Simulation summary

ferroelectric orthorhombic HfO2, hydrogen interstitial defect paired with an oxygen interstitial, charge-state-specific ground-state geometry by r2SCAN (remark: not checked against measurements) -> min eig(Pij), elastic dipole tensor, q = -3, EF − E_VBM = 0 (positive for expansion) 4.7 eV, elastic dipole P_mid (intermediate eigenvalue, positive for outward expansion of the crystal), charge -3, EF = VBM 18.5 eV, elastic dipole tensor, max. principal value (q = -3, EF at VBM, > 0 for expansion) 26.6 eV
gaseous [AgI]2 by PBE0-D3(BJ) -> min. d(Ag-I) (central atom–ligand) 2.737 Å, longest Ag-I bond length, centre to ligand 2.741 Å, IAO charge on the central Ag 0.51 e, q(Ag) of the central atom from Bader analysis 0.38 e, central atom–central atom distance 2.777 Å
bare TiN(100), inhibitor layer of butylsilane (bound by SiH3(nBu) → SiC4H11* + ½ H2), 1.78 nm² cell, 0.6 molecules per nm² by r2SCAN+rVV10 -> work function (WF) 3.05 eV
monolayer α-In2Se3 (tetrahedral side up) sliding over monolayer α-In2Se3 (tetrahedral side down) from the AbBcA BaCcB to the AbBcA CbAaC configuration, stacking order: bottom → top, anions: uppercase by LDA (remark: not checked against measurements; a layer's own planes slip at some shifts, so it may keep its form only by symmetry) -> γDW (shear, Frenkel-Kontorova) 0.722 eV/nm, Frenkel-Kontorova tensile soliton energy 1.343 eV/nm, Frenkel–Kontorova soliton width for a tensile wall 5.69 nm
argutite (GeO2), nitrogen at the oxygen position, charge 0, spin 1/2, about C2v symmetry, nucleus: Ge with 6 O at 1.88 to 1.91 Å, 4.35 Å from the atom with the most spin by PBEsol on HSE06 geometries (remark: the isotropic part lacks core polarization) -> isotropic ⁷³Ge hyperfine constant 1.54 MHz, ⁷³Ge dipolar hyperfine constant T (A∥ = a_iso + 2T) 0.03 MHz
Ag(111) substrate with a pseudomorphic Re coating, 2 ML coverage by r2SCAN+rVV10 -> surface work function 4.88 eV, d_min between first-ML atoms and substrate Ag 2.89 Å, average Bader charge of the first-layer atoms 0.10 e, abs(ms) per atom in the topmost layer, Hirshfeld partitioning 0.00 Bohr magnetons, top-layer d-band center, εd − EF -0.33 eV
reaction Co(tmeda)Cl2* + Al(N(CH3)2)2* → Co(tmeda)Cl* + Al(N(CH3)2)2Cl* on Al/Co-terminated CoAl(110), tmeda: tetramethylethylenediamine by harmonic transition-state theory on optB88-vdW//rev-vdW-DF2 (remark: the same calculation in rev-vdW-DF2 missed its lab check on barriers; close to its periodic image, so may depend on the cell's size; only an estimate, as no saddle converged) -> log10 of the forward rate constant in s⁻¹ at 200 °C, per site at unit coverages 5.5, log10 of the forward rate constant in s⁻¹ at 300 °C, per site at unit coverages 6.6, log10 of the forward rate constant in s⁻¹ at 400 °C, per site at unit coverages 7.4, log10 kb (s⁻¹ per site, unit coverages) at 300 °C -1.7
La,Ce-codoped polar orthorhombic (Pca2_1) Hf0.5Zr0.5O2 with La on 6.25% and Ce on 3.12% of the cation sites and compensating vacancies on 1.56% of the O sites, unstressed, disorder represented by a single Zr15Hf14La2CeO63 quasirandom cell by LDA (remark: not checked against measurements) -> ε∞ (mean) 5.39
gaseous Si(OSiMe3)4 by PBE0-D3(BJ) -> magnitude of the dipole moment 0.47 D, highest occupied molecular orbital (HOMO) energy -7.85 eV, calculated HOMO–LUMO gap 7.48 eV, zero-point vibrational energy (ZPVE) 1221.9 kJ mol⁻¹, standard-state entropy at 298 K 924 J/(mol K), harmonic wavenumber of the most intense infrared absorption 1065 cm-1
amorphous InGaZnO4 quenched at 3 K/ps, O atom (bonded to 2 In and 2 Zn; 3.23 Å from the defect) at an O vacancy (charge +2; the missing O was bonded to 2 In and 1 Zn; nearest metals In at 2.2 Å, Zn at 2.5 Å, Ga at 2.9 Å, In at 3.4 Å and Zn at 3.5 Å) by LAK on r2SCAN geometries (remark: such values missed their lab check; a learned potential made the glass) -> ¹⁷O quadrupolar coupling constant C_Q -2.68 MHz
Si(100)-(2×1):Cl with one Cl per dimer Si atom, one impact of a neutral 25 eV Ar atom, incident along the normal, aimed at a point 0.1 Å from the middle of the widest gap between the top atoms, on a line that passes 1.90 Å from Si 1.2 Å below the top and 0.15 Å from Si 2.5 Å below the top, slab at 0 K, at the moment of the greatest force on the projectile by RPBE on r2SCAN geometries (remark: not checked against measurements; one trajectory, not a mean) -> potential energy V (zero for the slab at rest with the projectile far away) 14.35 eV
β-ZrF4(100) slab, reaction ZrCl3* + F* → Zr vacancy + ZrFCl3(g) at a top Zr atom (originally bonded to 6 F), 1.54 nm² surface cell by rev-vdW-DF2//r2SCAN+rVV10 (remark: not checked against measurements; a state may be metastable) -> etch product desorption energy 2.00 eV